Crystal & Symmetry & Case & Functional & Result \\
\hline
intermetallic Ba$_5$In$_2$Sn & Fmmm & point defect Sb$_{\mathrm{Sn}}$, 1 in 4 & DFT-HSE06 & DOS near E$_F$ (about ±0.4 eV) 0.844 states/eV per atom \\
Ba10Bi4O3 & I4/mmm & Si substituting for Bi (9-fold site), 1 in 8 & optB88-vdW & DOS near E$_F$ (about ±0.4 eV) 0.409 states/eV per atom \\
intermetallic Ti$_4$IrCo & P4/mmm & - & DFT-PBEsol & DOS near E$_F$ (about ±0.4 eV) 0.766 states/eV per atom; spin polarization ratio near the Fermi energy -0.03 %; maximum spin magnetic moment on a single atom 0.101 μB \\
Sn$_2$Ge$_3$C & Cm & - & optB88-vdW & DOS near E$_F$ (about ±0.4 eV) 0.080 states/eV per atom \\
HfTa2Co4Ge2Si2 & Immm & - & HSE12s & DOS near E$_F$ (about ±0.4 eV) 0.323 states/eV per atom \\
intermetallic Ir$_{16}$Al$_{15}$Co & Fm$\bar{3}$m & - & DFT-HSE06 & DOS near E$_F$ (about ±0.4 eV) 0.109 states/eV per atom; spin polarization ratio near the Fermi energy 7.34 %; maximum spin magnetic moment on a single atom 2.372 μB \\
Fe$_6$Ge$_2$P & P$\bar{6}$2m & neutral point defect V$_{\mathrm{Ge}}$, 27-atom cell & DFT-PBEsol & DOS near E$_F$ (about ±0.4 eV) 0.756 states/eV per atom; spin polarization ratio near the Fermi energy -62.74 %; M$_{tot}$ per cell 36.54 μB; maximum spin magnetic moment on a single atom 2.479 μB \\
intermetallic HfNb$_2$Al$_2$ & P4/mbm & point defect Hg$_{\mathrm{Al}}$, 1 in 12 & HISS & DOS near E$_F$ (about ±0.4 eV) 0.496 states/eV per atom \\
intermetallic NbW$_6$Mo & P4/mmm & neutral point defect V$_{\mathrm{W}}$ (site 2 of 3), 32-atom cell & DFT-HSE06 & DOS near E$_F$ (about ±0.4 eV) 0.413 states/eV per atom \\
Ti2ZnN & P63/mmc & Bi substituting for Ti, 25% Bi & OFR2 & DOS near E$_F$ (about ±0.4 eV) 0.469 states/eV per atom \\
SnGe11 & R3 & neutral Ge-on-Sn antisite, 48-atom cell & GFN1-xTB (tight binding) & DOS near E$_F$ (about ±0.4 eV) 0.101 states/eV per atom \\
Pt$_4$SSe$_6$Te & P1 & - & rVV10 & DOS near E$_F$ (about ±0.4 eV) 0.313 states/eV per atom \\
barium zinc silicide (BaZnSi) & P6$_3$/mmc & point defect Ga$_{\mathrm{Si}}$, 25% Ga & DFT-HSE06 & DOS near E$_F$ (about ±0.4 eV) 0.313 states/eV per atom \\
molybdenum gallium carbide (Mo$_2$Ga$_2$C) & P6$_3$/mmc & point defect Al$_{\mathrm{Mo}}$, 1 in 16 & WC & DOS near E$_F$ (about ±0.4 eV) 0.416 states/eV per atom \\
zirconium manganese iron phosphide (ZrMnFeP$_2$) & I$\bar{4}$m2 & point defect Hf$_{\mathrm{Zr}}$, 1 in 5 & DFT (LDA) & DOS near E$_F$ (about ±0.4 eV) 0.632 states/eV per atom \\
Sn$_4$AsSeS$_2$ & P2/m & - & DFT-PBEsol & DOS near E$_F$ (about ±0.4 eV) 0.379 states/eV per atom \\
Cd7ZnO8 & P4/mmm & Sb substituting for Cd (site 3 of 4), 1 in 14 & SCAN & DOS near E$_F$ (about ±0.4 eV) 0.056 states/eV per atom \\
intermetallic Mg$_7$In & P$\bar{6}$m2 & point defect Sn$_{\mathrm{Mg}}$ (site 2 of 3), 1.59% Sn & DFT (LDA) & DOS near E$_F$ (about ±0.4 eV) 0.423 states/eV per atom \\
barium bismuth oxide (Ba$_6$Bi$_3$O$_2$) & I4/mmm & neutral point defect V$_{\mathrm{O}}$, 33-atom cell & DFT-PBEsol & DOS near E$_F$ (about ±0.4 eV) 0.450 states/eV per atom \\
Y2Ni4ZnAs3 & P-4m2 & neutral Y vacancy, 30-atom cell & DFT-HSE06 & DOS near E$_F$ (about ±0.4 eV) 0.393 states/eV per atom \\
fcc Rh & - & neutral point defect H$_{\mathrm{i}}$, 27-atom cell & WC & DOS near E$_F$ (about ±0.4 eV) 1.377 states/eV per atom \\
Si$_8$C$_2$SnGe$_5$ & Fmm2 & - & DFT-r2SCAN & DOS near E$_F$ (about ±0.4 eV) 0.097 states/eV per atom; ΔH$_{mix}$ relative to Si$_4$CGe$_3$ (P$\bar{4}$m2) and Si$_4$CSn$_3$ (P$\bar{4}$m2) 17.98 meV atom⁻¹ \\
intermetallic Co$_4$PtNiAl$_2$ & C2/m & point defect Ge$_{\mathrm{Al}}$, 1 in 8 & HSE12 & DOS near E$_F$ (about ±0.4 eV) 0.201 states/eV per atom; spin polarization ratio near the Fermi energy 10.51 %; M$_{tot}$ per cell 33.27 μB; maximum spin magnetic moment on a single atom 2.215 μB \\
Mn5Si3-type Y$_5$Si$_3$ & - & - & BLYP & DOS near E$_F$ (about ±0.4 eV) 0.668 states/eV per atom \\